Computed values

With PET-OMAD-S (machine-learned potential), we obtain for HfSiC2 in Pmc21 ((001) plane strained biaxially by -2.4%) a strain energy per atom of 17.52 meV per atom and an avg. in-plane stress (+ = tension) of -9.012 GPa. Calculations on V3B4 in Immm (+2% uniaxial deformation along [100]) with PET-OMat-S (machine-learned potential) yield a strain energy per atom of 6.030 meV per atom and a tension-positive uniaxial stress of 11.26 GPa. With LDA, we obtain for AgNCO in P21/m (-4.5% uniaxial strain along [100]) (remark: doubtful: it relaxed to a cell whose proportions differ from the given one's by over 8%) a strain energy per atom of 3.695 meV per atom and a tension-positive uniaxial stress of -1.975 GPa. Calculations on GaTaO4 in Cmmm (+1% uniaxial deformation along [010]) with LDA yield a strain energy per atom of 0.820 meV per atom and a tension-positive uniaxial stress of 2.454 GPa. Calculations on CdGa2O4 in P-42m ((001) plane strained biaxially by +2.4%) with SevenNet-0 (machine-learned potential) yield a strain energy per atom of 6.180 meV per atom and an avg. in-plane stress (+ = tension) of 2.757 GPa. Calculations on Y2LuAlO6 in R-3 ((10-10) plane strained biaxially by -1%) with PBEsol yield a strain energy per atom of 2.082 meV per atom and an avg. in-plane stress (+ = tension) of -2.805 GPa. Calculations on ordered Si0.5Ge0.5 in P3m1 ((0001) plane strained biaxially by +4.5%) with rVV10+SOC yield a strain energy per atom of 44.45 meV per atom and an avg. in-plane stress (+ = tension) of 6.447 GPa. Calculations on ScZn2SbO6 in R3 (+3.6% uniaxial deformation along [0001]) with r2SCAN+D3(BJ)-ATM yield a strain energy per atom of 9.115 meV per atom and a tension-positive uniaxial stress of 7.435 GPa. Calculations on GaAl3As2PSb in Pm (-0.5% biaxial strain in the (001) plane) with PET-OMAD-S (machine-learned potential) yield a strain energy per atom of 0.490 meV per atom and an avg. in-plane stress (+ = tension) of -0.675 GPa. With SevenNet-0+D3(BJ) (machine-learned potential), we obtain for ordered SnS1.5Te0.5 in P-3m1 ((0001) plane strained biaxially by -0.5%) a strain energy per atom of 0.372 meV per atom and an avg. in-plane stress (+ = tension) of -0.503 GPa. Calculations on InAlO3 in R3m (+1% uniaxial deformation along [11-20]) with r2SCAN+rVV10 yield a strain energy per atom of 0.683 meV per atom and a tension-positive uniaxial stress of 2.128 GPa. Calculations on stannite-type Cu2HgSnS4 (-2.4% strain along the [100] axis, no transverse cell relaxation) with r2SCAN yield a strain energy per atom of 3.583 meV per atom and a tension-positive uniaxial stress of -2.265 GPa. With non-SCC DFTB (tight binding), we obtain for SiO2 in C2221 (+1.5% uniaxial deformation along [001]) a strain energy per atom of 0.321 meV per atom and a tension-positive uniaxial stress of 0.478 GPa. With r2SCAN+D4, we obtain for chalcopyrite AgAlSe2 (-1% uniaxial deformation along [100]) a strain energy per atom of 0.266 meV per atom and a tension-positive uniaxial stress of -0.346 GPa. With rev-vdW-DF2, we obtain for ordered Ba0.8Sr0.2Te in R-3m (+3.6% strain along the [0001] axis, no transverse cell relaxation) a strain energy per atom of 8.573 meV per atom and a tension-positive uniaxial stress of 1.792 GPa. With MACE-MPA-0 (machine-learned potential), we obtain for Pb3Sn3SeS5 in Cm ((100) plane strained biaxially by +0.75%) a strain energy per atom of 0.342 meV per atom and an avg. in-plane stress (+ = tension) of 0.254 GPa. With SevenNet-l3i5 (machine-learned potential), we obtain for MgCdZn2S4 in R3m (-1.2% uniaxial deformation along [11-20]) a strain energy per atom of 0.611 meV per atom and a tension-positive uniaxial stress of -0.730 GPa. With LDA, we obtain for MgZnSSe in R3m (-1.5% biaxial strain in the (10-10) plane) a strain energy per atom of 3.276 meV per atom and an avg. in-plane stress (+ = tension) of -1.593 GPa. Calculations on Mn2AlB2 MAB phase ((001) plane strained biaxially by +1%) with MACE-MPA-0 (machine-learned potential) yield a strain energy per atom of 2.357 meV per atom and an avg. in-plane stress (+ = tension) of 4.121 GPa. Calculations on In5P2As2Sb in Cm (+0.8% uniaxial deformation along [100]) with PBEsol yield a strain energy per atom of 0.479 meV per atom and a tension-positive uniaxial stress of 0.682 GPa. Calculations on Sn4TiS4Se6 in P3m1 (+0.75% biaxial strain in the (0001) plane) with SevenNet-l3i5+D3(BJ) (machine-learned potential) yield a strain energy per atom of 1.022 meV per atom and an avg. in-plane stress (+ = tension) of 0.905 GPa. With PET-OMAD-S (machine-learned potential), we obtain for WGe2 in I4/mmm (+1.5% uniaxial deformation along [100]) a strain energy per atom of 2.995 meV per atom and a tension-positive uniaxial stress of 4.218 GPa. With r2SCAN, we obtain for orthorhombic NiGe ((001) plane strained biaxially by -3%) (remark: doubtful) a strain energy per atom of 18.10 meV per atom. Calculations on Al2BP3 in P3m1 (+2% uniaxial deformation along [0001]) with PET-OMat-S (machine-learned potential) yield a strain energy per atom of 4.205 meV per atom and a tension-positive uniaxial stress of 3.835 GPa. With PBEsol, we obtain for YWN3 in R3c (-1% uniaxial strain along [11-20]) a strain energy per atom of 0.642 meV per atom and a tension-positive uniaxial stress of -1.848 GPa. With Tersoff (force field), we obtain for 15R-SiC (+0.8% uniaxial deformation along [11-20]) a strain energy per atom of 0.922 meV per atom and a tension-positive uniaxial stress of 3.571 GPa. With CHGNet 0.3.0 (machine-learned potential), we obtain for Zr3MnO in Pm-3m (-1% uniaxial deformation along [110]) a strain energy per atom of 0.535 meV per atom and a tension-positive uniaxial stress of -0.814 GPa. Calculations on Cd2Be2S3Se in R3m (-1.5% uniaxial strain along [1-100]) with r2SCAN+rVV10 yield a strain energy per atom of 1.024 meV per atom and a tension-positive uniaxial stress of -1.086 GPa. Calculations on Li2CdSnBr6 in R3 (+1.5% biaxial strain in the (10-10) plane, other dimensions held) with r2SCAN yield a strain energy per atom of 2.151 meV per atom and an avg. in-plane stress (+ = tension) of 0.803 GPa. With r2SCAN+rVV10, we obtain for ZnCd4S2Se3 in R3m ((0001) plane strained biaxially by +2%) a strain energy per atom of 5.701 meV per atom and an avg. in-plane stress (+ = tension) of 1.743 GPa. Calculations on MoP in P-6m2 (shear strain of +3% between the [0001] and [11-20] directions) with PET-MAD-S 1.6 (machine-learned potential) yield a strain energy per atom of 6.119 meV per atom and a shear stress of 4.534 GPa. With r2SCAN, we obtain for chalcopyrite ZnSnP2 in I-42d (+0.8% uniaxial deformation along [001]) a strain energy per atom of 0.364 meV per atom and a tension-positive uniaxial stress of 0.646 GPa.